Calculated properties

## amorphous InGaZnO$_{4}$, O atom (bonded to 1 In and 2 Ga at 1.91 to 2.28 Å), defect-free, melt-quenched sample 8
HSE06 on r²SCAN geometries results
remark: such values missed their lab check; a learned potential made the glass
¹⁷O quadrupolar coupling constant C_Q: -4.42 MHz